Computed values

| formula | system | method | remark | transition level above valence band of Ge (-1/-2) [eV] | transition level below conduction band of Ge (-1/-2) [eV] | transition level above valence band of amorphous GeO2 (-1/-2) [eV] | transition level below conduction band of amorphous GeO2 (-1/-2) [eV] |
|---|---|---|---|---|---|---|---|
| regular germanium-germanium bond close to the Ge(001)/nitrided GeO₂ interface | site in the amorphous GeO₂ film, 0.1 Å off interface 2, bonds to 3 germanium and 1 oxygen | HSE06 hybrid DFT | one site in one model; a metastable level; not converged with the cell's size; this method missed its lab check | 0.49 | 0.17 | 3.84 | 1.35 |